Simulation summary

## AuSn, (10-10)-oriented slab, about 8 Å thick, with palladium in place of the outermost tin
PBEsol results
minimum distance d_min from a substitution site to any atom in the rest of the slab: 2.789 angstrom

## NiTe2, (10-10) film, about 10 Å thick, with I for the outermost Te
PBEsol results
remark: doubtful
minimum distance d_min from a substitution site to any atom in the rest of the slab: 2.563 angstrom